Calculated properties

SnAu (P4/mmm), (110) face, thickness t = 4.9 Å / WC / calculated band gap 0.00 eV; vs experiment: bulk SnAu (B8_1, P63/mmc): band gap 0 eV (a metal, no gap)
LaAg5 (P6/mmm), Mg substituting for Ag (6-fold site), 1 in 30 / HSE06 hybrid DFT / mean density of states in a window of roughly ±0.4 eV centred on E_F 0.502 states/eV per atom
AuSrAs (P-6m2), neutral Au-on-As antisite (Au_As), calculated in a cell of 24 atoms / vdW-DF2 / mean density of states in a window of roughly ±0.4 eV centred on E_F 0.281 states/eV per atom
U2Ir2In (P4/mbm), (100) surface, 11.4 Å film / HSE06 hybrid DFT (remark: doubtful: it includes the strain energy of another functional's geometry) / E_surf 1.60 J/m²
Au4Si (C2221), (001) surface, 7.8 Å film / HSE06 hybrid DFT / calculated band gap 0.00 eV
Al3Ta5 (Fmmm), neutral B at an interstitial site (B_i), calculated in a cell of 32 atoms / DFT (PBEsol) / mean density of states in a window of roughly ±0.4 eV centred on E_F 0.501 states/eV per atom
Ga2Ba3Si4 (C2/m), (001) face, thickness t = 8.8 Å / r2SCAN meta-GGA / work function Φ 3.45 eV
CoMgLi2F6 (R3) / r2SCAN meta-GGA / E_f -3.08 eV per atom
ZrTi3V8 (P3m1), Hf substituting for V (site 1 of 4), 1 in 24 / DFT (PBEsol) / mean density of states in a window of roughly ±0.4 eV centred on E_F 1.663 states/eV per atom
Ni2CoW2Si4 (Imm2) / LAK / mean density of states in a window of roughly ±0.4 eV centred on E_F 0.425 states/eV per atom
hexagonal perovskite Ta4Ba5O15, Cd substitutional on Ta (Cd_Ta) (3-fold site), substituted fraction x = 1/4 / r2SCAN+rVV10 / calculated largest energy gap near the Fermi level 1.696 eV / calculated HOMO-LUMO energy gap ΔE_HL 0.733 eV; vs experiment: undoped Ta4Ba5O15 (hexagonal layered perovskite, P-3m1): optical gap 3.97 eV (powder, 298 K, UV-vis diffuse reflectance)
AuCo4Zr (F-43m), Ir substitutional on Co (Ir_Co), substituted fraction x = 1/16 / r2SCAN meta-GGA / mean density of states in a window of roughly ±0.4 eV centred on E_F 0.902 states/eV per atom / spin polarisation near the Fermi level -53.59 % / highest spin moment of any atom 1.813 μ_B
Rh2Mg (P6_3/mmc), (10-10) face, thickness t = 4.4 Å / HSE12 (remark: doubtful: it includes the strain energy of another functional's geometry) / E_surf 1.76 J/m²
Hg4Cd3MgTe8 (Pmm2), neutral F at an interstitial site (F_i), 32 atoms per supercell, pure elements as reference / mBEEF (remark: doubtful: it includes the strain energy of another functional's geometry) / E_f -1.65 eV
Zr8NO2, (10-10)-cut slab, ~12 Å thick, indexed on the ordered crystal's axes, outermost O replaced by S / HSE06 hybrid DFT / calculated band gap 0.00 eV
VS2N3Br2 (P-1), neutral S vacancy (Vac_S) (site 1 of 2), calculated in a cell of 32 atoms / HSE06+D3(BJ) (remark: doubtful: the cells may be in different spin or electronic states, so their differences needn't come from the stated change) / calculated largest energy gap near the Fermi level 1.155 eV / calculated HOMO-LUMO energy gap ΔE_HL 1.155 eV
Nb5Se4 (I4/m), Mo substitutional on Nb (Mo_Nb) (7-fold site), substituted fraction x = 1/15 / GFN1-xTB (tight binding) (remark: doubtful: this method may have relaxed the cell to another structure than the given one) / mean density of states in a window of roughly ±0.4 eV centred on E_F 1.441 states/eV per atom
LaBa2SbO6 (C2/m) / TASK / calculated largest energy gap near the Fermi level 5.332 eV / calculated HOMO-LUMO energy gap ΔE_HL 5.332 eV
Zn2MgSe3 (I-4m2), (100) face, thickness t = 6.1 Å / r2SCAN+D3(BJ) / electron affinity 3.38 eV
PdYMg2 (Cmcm) / r2SCAN meta-GGA / E_f -0.54 eV per atom
Sr2O5I (C2) / r2SCAN meta-GGA / shortest interatomic distance 1.834 Å
Zr3HfCl8 (Cm) / MACE-MPA-0+D3(BJ) (machine-learned potential) / bulk modulus 36 GPa
BiCu2Ba2S5 (C2/m), (010) face, thickness t = 8.1 Å / optB88-vdW (remark: doubtful: it includes the strain energy of another functional's geometry) / E_surf 0.64 J/m²
CuRhTi6 (I4/mmm) / r2SCAN meta-GGA / E_f -0.26 eV per atom